DFT results

Formula  Functional  Remark  Result
La(111) in contact with SrO(110)  r²SCAN+rVV10  this method failed its lab check  work of separation W_sep 1.54 J m-2; work of adhesion Wad (at most 2γ_metal) 1.54 J m-2; equilibrium contact angle 36 deg
CdZnTe2(112) (P-4m2) [zincblende (110)]/ZrS3(001) (P21/m)  r²SCAN+rVV10  -  work of separation W_sep 0.22 J m-2; d_min (film–substrate) 3.75 angstrom; interface dipole (ID) 0.03 eV
ZnS(100) (F-43m)/CaMnO3(010) (Pnma)  r²SCAN+rVV10  -  work of separation W_sep 1.47 J m-2; d_min (film–substrate) 2.02 angstrom; interface dipole (ID) -0.97 eV
Ti5Se4(110) (I4/m)/MoS2(0001) (P63/mmc)  r²SCAN+rVV10  this method failed a lab check: work of separation  work of separation W_sep 0.46 J m-2
Fm-3m NbN(100) on R-3c CaCO3(21-34)  r²SCAN+rVV10  this method failed a lab check: work of separation  work of separation W_sep 1.09 J m-2
Zr5Si3(10-10) (P63/mcm)/Pt2Si(112) (I4/mmm)  r²SCAN+rVV10  -  work of separation W_sep 3.89 J m-2; d_min (film–substrate) 2.39 angstrom; ΔΦ (Zr5Si3 relative to Pt2Si) -1.78 eV
SiS2(010) (Ibam)/AlInP2(001) (P-4m2) [zincblende (100)]  r²SCAN+rVV10  -  work of separation W_sep 0.32 J m-2; d_min (film–substrate) 3.13 angstrom; interface dipole (ID) -0.69 eV
BaTe(100) (Fm-3m)/ZnAl2S4(100) (Fd-3m)  r²SCAN+rVV10  -  work of separation W_sep 0.52 J m-2; d_min (film–substrate) 2.72 angstrom; interface dipole (ID) -1.19 eV